Indium replacing rhodium in orthorhombic BaSr₂RhO₅ in Immm (on 1 of 4 sublattice sites) was studied in DFT-r2SCAN, where its lattice constant a equals 3.910 Å, its lattice constant b equals 6.007 Å, its lattice constant c equals 11.85 Å, its mean distance from the doped site to its 6 nearest neighbours equals 2.135 Å and its change in volume per atom equals 2.438 %.
Arsenic replacing silicon (next to 4 C) in tetragonal disilicon carbide in I-4m2 (on 1 of 20 sublattice sites) was studied in DFT-r2SCAN, where its lattice constant a equals 3.318 Å, its lattice constant c equals 14.38 Å, its mean distance from the doped site to its 4 nearest neighbours equals 2.015 Å and its change in volume per atom equals 1.209 %.
Within DFT-r2SCAN, Ru substituting for Sn in LiNbO3-type ZnSnO3 in R3c (1 in 8) is found to have a lattice constant a of 5.258 Å, a lattice constant c of 13.97 Å, a mean distance from the doped site to its 6 nearest neighbours of 2.019 Å and a change in volume per atom of -0.812 %.
monoclinic NaLaCoWO₆ in P2₁/m was studied in DFT-r2SCAN, where its lattice constant a equals 5.551 Å, its lattice constant b equals 5.507 Å and its lattice constant c equals 7.843 Å.